Calculated properties

15R-zinc monosulfide, uniaxial strain ∥ [1-100]: -4.5%
functional: PBEsol
ΔE vs. the undeformed cell: 11.46 meV/atom
uniaxial stress (+ tensile, − compressive): -4.118 GPa